DFT results

Calculations on AsH3 adsorbed on Mo(110)-(2×1)-O with 0.5 ML O in threefold hollows (coverage 0.89 per nm², reacted: split into AsH (on Mo) and 2 × H (on Mo), 2 As-H bonds opened) with rev-vdW-DF2 (remark: not checked against measurements; other products may be lower) yield a reactive adsorption energy from the gas (negative if exothermic) of -1.88 eV.
Calculations on HCOOH adsorbed on bare monoclinic HfO2(-111) (coverage 0.76 per nm², reacted: split into CHO2 (on Hf) and H (on O), 1 O-H bond opened) with ωB97M-V//r2SCAN+rVV10 (remark: other products may be lower) yield a reactive adsorption energy from the gas (negative if exothermic) of -3.00 eV.
With ωB97M-V//r2SCAN+rVV10, we obtain for SOCl2 adsorbed on Si(100)-(2×1), with one OH and one H on each dimer, and every OH on the same side of the row (coverage 0.85 per nm², reacted: split into SCl2 (unbound) and O (on Si), 1 S-O bond opened) (remark: not checked against measurements; other products may be lower) a reactive adsorption energy from the gas (negative if exothermic) of -3.20 eV.
With ωB97M-V//r2SCAN+rVV10, we obtain for SiMe3F adsorbed on hydroxylated monoclinic ZrO2(-111), with 4.5 bridging OH per nm² (coverage 0.75 per nm², reacted: split into SiC3H9 (on O) and F (on Zr), 1 Si-F bond opened) (remark: not checked against measurements; other products may be lower) a reactive adsorption energy from the gas (negative if exothermic) of -1.37 eV.
Calculations on acetylacetone (enol) adsorbed on bare β-Si3N4(0001) (coverage 0.67 per nm², reacted: split into C5H7O2 (on N and Si) and H (on N), 1 O-H bond opened) with RPBE-D3//r2SCAN+rVV10 (remark: not checked against measurements; the surface is metastable, as it has a lower form; other products may be lower) yield a reactive adsorption energy from the gas (negative if exothermic) of -6.22 eV.
With rev-vdW-DF2, we obtain for N2O on clean Ru(0001) (coverage 0.99 per nm², reacted: split into N2 (on Ru) and O (on Ru), 1 N-O bond opened) (remark: the same calculation in r2SCAN+rVV10 missed its lab check; other products may be lower) a reactive adsorption energy from the gas (negative if exothermic) of -4.03 eV.
With HSE06-D3//r2SCAN+rVV10, we obtain for TiCl4 adsorbed on the bare a-Al2O3 surface (a = amorphous) (coverage 0.90 per nm², reacted: split into TiCl3 (on Al and O) and Cl (on Al), 1 Ti-Cl bond opened) (remark: not checked against measurements; one small patch, and a learned potential made the glass; other products may be lower) a reactive adsorption energy from the gas (negative if exothermic) of -3.29 eV.
Calculations on Si(nPr)(OMe)3 adsorbed on bare W(110) (coverage 0.67 per nm², reacted: split into SiC5H13O2 (on W) and CH3O (on W), 1 Si-O bond opened) with rev-vdW-DF2 (remark: the same calculation in r2SCAN+rVV10 missed its lab check; other products may be lower) yield a reactive adsorption energy from the gas (negative if exothermic) of -2.48 eV.
With rev-vdW-DF2, we obtain for trisilylamine adsorbed on bare NiAl(110) (coverage 1.08 per nm², reacted: split into Si3NH7 (on Al and Ni) and 2 × H (on Ni), 2 Si-H bonds opened) (remark: the same calculation in r2SCAN+rVV10 missed its lab check; other products may be lower) a reactive adsorption energy from the gas (negative if exothermic) of -2.13 eV.
With r2SCAN+rVV10, we obtain for H2S adsorbed on the bare a-InGaZnO4 surface (a = amorphous) (coverage 0.86 per nm², reacted: split into SH (on Zn) and H (on O), 1 S-H bond opened) (remark: not checked against measurements; one small patch, and a learned potential made the glass; other products may be lower) a reactive adsorption energy from the gas (negative if exothermic) of -2.08 eV.
Calculations on ClF3 on the (101) surface of α-cristobalite SiO2 carrying 4.9 Si–CH3 groups per nm² (coverage 0.61 per nm², reacted: split into FCl (unbound), CH3F (with CH3 from the surface, unbound) and F (on Si), 2 Cl-F bonds opened) with HSE06-D3//r2SCAN+rVV10 (remark: not checked against measurements; other products may be lower) yield a reactive adsorption energy from the gas (negative if exothermic) of -5.03 eV.
With rev-vdW-DF2//r2SCAN+rVV10, we obtain for SiCl4 adsorbed on bare diamond(100), with symmetric dimers (2×1) (coverage 0.99 per nm², reacted: split into SiCl3 (on C) and Cl (on C), 1 Si-Cl bond opened) (remark: the same calculation in r2SCAN+rVV10 missed its lab check; other products may be lower) a reactive adsorption energy from the gas (negative if exothermic) of -1.93 eV.
With rev-vdW-DF2, we obtain for O2 on clean Co(0001) (coverage 1.19 per nm², reacted: split into 2 × O (on Co), 1 O-O bond opened) (remark: the same calculation in r2SCAN+rVV10 missed its lab check; other products may be lower) a reactive adsorption energy from the gas (negative if exothermic) of -5.45 eV.
Calculations on WF6 on the bare In2O3(111) surface, bixbyite structure (coverage 0.56 per nm², reacted: split into WF5 (on In and O) and F (on In), 1 W-F bond opened) with HSE06-D3//r2SCAN+rVV10 (remark: not checked against measurements; other products may be lower) yield a reactive adsorption energy from the gas (negative if exothermic) of -3.41 eV.
With RPBE-D3//r2SCAN+rVV10, we obtain for CF2 adsorbed on fluorinated rutile SnO2(110), with 4.7 terminal F and 4.7 bridging F per nm² (coverage 0.78 per nm², reacted: CF4 (with F2 from the surface, unbound)) (remark: not checked against measurements; electrons probably enter the slab's conduction band, so it's sensitive to the cell and method; depends on the slab's thickness; other products may be lower) a reactive adsorption energy from the gas (negative if exothermic) of -1.46 eV.
Calculations on SiCl4 adsorbed on a bare In0.5Ga0.5As(110) slab (coverage 0.69 per nm², reacted: split into SiCl3 (on As) and Cl (on Ga), 1 Si-Cl bond opened) with ωB97M-V//r2SCAN+rVV10 (remark: the same calculation in r2SCAN+rVV10 missed its lab check; the alloy is an ordered stand-in; other products may be lower) yield a reactive adsorption energy from the gas (negative if exothermic) of -1.48 eV.
Calculations on SiH3 adsorbed on a bare RuAl(110) slab (coverage 1.00 per nm², reacted: split into SiH (on Ru) and 2 × H (on Ru), 2 Si-H bonds opened) with rev-vdW-DF2 (remark: the same calculation in r2SCAN+rVV10 missed its lab check; other products may be lower) yield a reactive adsorption energy from the gas (negative if exothermic) of -4.60 eV.
With vdW-DF2, we obtain for H2O2 adsorbed on bare Cu(111) (coverage 1.14 per nm², reacted: split into 2 × OH (on Cu), 1 O-O bond opened) (remark: the same calculation in r2SCAN+rVV10 missed its lab check; other products may be lower) a reactive adsorption energy from the gas (negative if exothermic) of -3.49 eV.
With rev-vdW-DF2//r2SCAN+rVV10, we obtain for TaCl5 adsorbed on the hydroxylated bixbyite Y2O3 (111) surface (3.1 bridging OH nm⁻²) (coverage 0.52 per nm², reacted: split into TaCl4 (on O and Y) and Cl (on Y), 1 Ta-Cl bond opened) (remark: not checked against measurements; other products may be lower) a reactive adsorption energy from the gas (negative if exothermic) of -4.11 eV.
Calculations on BCl3 adsorbed on bare NiSi(010), in the setting Pnma, whose b is the shortest axis (coverage 0.89 per nm², reacted: split into BCl2 (on Ni and Si) and Cl (on Si), 1 B-Cl bond opened) with vdW-DF2 (remark: not checked against measurements; the thin slab distorts; the surface is metastable, as it has a lower form; other products may be lower) yield a reactive adsorption energy from the gas (negative if exothermic) of -1.30 eV.
Calculations on H2O2 adsorbate on dimerized Si0.5Ge0.5(100), 2×1 reconstruction, every dimer atom carrying exactly one H (coverage 0.82 per nm², reacted: split into 2 × OH (on Si), 1 O-O bond opened) with rev-vdW-DF2//r2SCAN+rVV10 (remark: not checked against measurements; one random arrangement of the alloy; other products may be lower) yield a reactive adsorption energy from the gas (negative if exothermic) of -4.99 eV.
Calculations on H2S adsorbed on bare wurtzite ZnO(10-10) (coverage 0.75 per nm², reacted: split into SH (on Zn) and H (on O), 1 S-H bond opened) with RPBE-D3//r2SCAN+rVV10 (remark: not checked against measurements) yield a reactive adsorption energy from the gas (negative if exothermic) of -2.00 eV.
With r2SCAN+rVV10, we obtain for B2H6/TiN(111) (Ti-terminated, clean) (coverage 1.08 per nm², reacted: split into 2 × BH2 (on Ti) and 2 × H (on Ti), 4 B-H bonds opened) (remark: this method missed its lab check; may include a change of the slab's magnetic state; the slab's magnetism is unchecked; the slab's magnetism is probably much exaggerated) a reactive adsorption energy from the gas (negative if exothermic) of -5.63 eV.
With RPBE-D3//r2SCAN+rVV10, we obtain for Si(nPr)(OMe)3 adsorbed on bare α-MoO3(010) (coverage 0.77 per nm², reacted: split into SiC3H9O3 (on Mo and O) and C3H7O (with O from the surface, unbound), 1 Si-C bond opened) (remark: not checked against measurements; other products may be lower) a reactive adsorption energy from the gas (negative if exothermic) of -0.63 eV.
Calculations on AlMe3 adsorbed on bare anatase TiO2(001) (coverage 0.78 per nm², reacted: split into AlCH3 (on O) and 2 × CH3 (on Ti), 2 Al-C bonds opened) with rev-vdW-DF2//r2SCAN+rVV10 (remark: not checked against measurements; the real surface's reconstruction is left out; counts from the monomer, though the vapour can be largely dimers; other products may be lower) yield a reactive adsorption energy from the gas (negative if exothermic) of -3.51 eV.
Calculations on MoCl5 adsorbed on the clean C54 TiSi2(001) surface (coverage 0.64 per nm², reacted: split into MoCl3 (on Si and Ti) and 2 × Cl (on Ti), 2 Mo-Cl bonds opened) with rev-vdW-DF2 (remark: not checked against measurements; the thin slab distorts; the surface is metastable, as it has a lower form; other products may be lower) yield a reactive adsorption energy from the gas (negative if exothermic) of -7.69 eV.
With r2SCAN+rVV10, we obtain for HCl adsorption on GaN(10-10) bearing Ga–NH2 and N–H terminations, one per top atom (coverage 1.01 per nm², reacted: split into Cl (unbound) and H (on N), 1 Cl-H bond opened) (remark: not checked against measurements; other products may be lower) a reactive adsorption energy from the gas (negative if exothermic) of -1.64 eV.
Calculations on MeSH adsorbed on bare Rh(111) (coverage 1.01 per nm², reacted: split into CH3S (on Rh) and H (on Rh), 1 S-H bond opened) with vdW-DF2 (remark: the same calculation in r2SCAN+rVV10 missed its lab check; other products may be lower) yield a reactive adsorption energy from the gas (negative if exothermic) of -1.50 eV.
With rev-vdW-DF2, we obtain for HCl adsorbed on bare RuO2(110) (coverage 0.85 per nm², reacted: split into Cl (on Ru) and H (on O), 1 Cl-H bond opened) (remark: the same calculation in r2SCAN+rVV10 missed its lab check) a reactive adsorption energy from the gas (negative if exothermic) of -2.09 eV.
With r2SCAN+rVV10, we obtain for O2 on clean Ta(110) (coverage 0.81 per nm², reacted: split into 2 × O (on Ta), 1 O-O bond opened) (remark: this method missed its lab check) a reactive adsorption energy from the gas (negative if exothermic) of -10.84 eV.
Calculations on SiMe3(NMe2) adsorbed on bare θ-TaN(0001), ending in Ta (coverage 1.12 per nm², reacted: split into SiC4H12N (on Ta), CH2 (on Ta) and H (on Ta), 1 Si-C and 1 C-H bonds opened) with r2SCAN+rVV10 (remark: this method missed its lab check; the surface is metastable, as it has a lower form; other products may be lower) yield a reactive adsorption energy from the gas (negative if exothermic) of -5.16 eV.